Calculated properties

crystal	space group	case	functional	result
ordered In$_{0.5}$Ga$_{0.5}$As$_{0.5}$P$_{0.5}$	R3m	-	r²SCAN+rVV10	per-axis rms displacement of In atoms from equilibrium at 298 K 0.111 Å; per-axis rms displacement of Ga atoms from equilibrium at 298 K 0.098 Å; per-axis rms displacement of As atoms from equilibrium at 298 K 0.104 Å; per-axis rms displacement of P atoms from equilibrium at 298 K 0.092 Å
Ag1 Hf1 K1 Se1 Te2	P2$_{1}$/m	niobium on the hafnium site	hybrid DFT (HSE06)	acceptor ionization energy (0/−1) 0.50 eV; trap depth E$_{c}$ − E$_{t}$ (0/−1) 0.12 eV
ZnAs (010) on SrCN$_{2}$ (01$\bar{1}$2)	-	-	r²SCAN+rVV10 with HSE06 band edges	valence band offset (ZnAs relative to SrCN$_{2}$) 1.37 eV; conduction band offset (ZnAs relative to SrCN$_{2}$) -2.13 eV
Au1 Bi2 La1	I4/mmm	-	r²SCAN+rVV10	V$_{zz}$(Au) -3.70 ×10²¹ V/m²; asymmetry parameter of the electric field gradient at Au 0.00
La4 O9 Sr3	Cc	free holes	r²SCAN+SOC	maximum power factor divided by relaxation time at 600 K 13 ×10¹⁰ W/(m K² s); maximum power factor divided by relaxation time at 900 K 14 ×10¹⁰ W/(m K² s)
cubic PbTiO$_{3}$ (110) covered by La$_{2}$Zr$_{2}$O$_{7}$ (110)	-	-	r²SCAN+rVV10	work per unit area to separate the interface into two free surfaces 1.02 J/m2
Ge1 La1 V1	P4/nmm	-	r²SCAN+SOC	magneto-crystalline anisotropy energy density K$_{MCA}$ 0.12 MJ/m³; MAE 0.052 meV per magnetic atom
Au1 S5 Y6	C2/m	197Au Mössbauer effect	DFT (r2SCAN)	ΔE$_{Q}$(Au) 0.17 mm/s
Mg1 O6 Pd1 Sr3	R$\bar{3}$c	free holes	HSE06+SOC	thermopower at 600 K for a doping level of 1e+18 cm⁻³ 774 uV/K; thermopower at 600 K for a doping level of 1e+19 cm⁻³ 576 uV/K; thermopower at 600 K for a doping level of 1e+20 cm⁻³ 377 uV/K; thermopower at 600 K for a doping level of 1e+21 cm⁻³ 180 uV/K
Ag1 Au1 La2	P2$_{1}$/m	197Au Mössbauer effect	DFT (r2SCAN)	ΔE$_{Q}$(Au) 1.22 mm/s; V$_{zz}$(Au) 10.5 ×10²¹ V/m²; asymmetry parameter of the electric field gradient at Au 0.77
Ba3 Pt2 Sr2	C2/m	-	DFT (r2SCAN)	D(E$_{F}$) with spin-orbit interaction 0.46 per eV per atom
Ba1 Ge2 O5	Cmce	neutral germanium vacancy, Wyckoff position 8f (0, -0.0, 0.36), in the Ge-rich limit	DFT (r2SCAN)	formation energy without structural relaxation 10.77 eV; Δμ$_{tot}$ 2 μB
Ca1 Co2 In5	Immm	-	DFT (r2SCAN)	energy above the hull (EAH) 161 meV per atom; electronic density of states at the Fermi level N(E$_{F}$) 0.29 per eV per atom; bare Sommerfeld coefficient 5.36 mJ/(mol K²)
Ag5PS4Cl2	Amm2	-	DFT (r2SCAN)	rms vibrational amplitude of Ag in the a direction at 298 K 0.204 Å; rms vibrational amplitude of Ag in the b direction at 298 K 0.220 Å; rms displacement of Ag along c at 298 K 0.240 Å; rms vibrational amplitude of P in the a direction at 298 K 0.112 Å; rms vibrational amplitude of P in the b direction at 298 K 0.111 Å; rms displacement of P along c at 298 K 0.116 Å
Bi2 Ga1 In8	C2/m	-	DFT (r2SCAN)	energy above the hull (EAH) 89 meV per atom
Bi6 O15 P2 Zn1	C2	oxygen self-interstitial	r²SCAN with HSE06 band edges	trap level E$_{t}$ − E$_{v}$ (+3/+2) 0.80 eV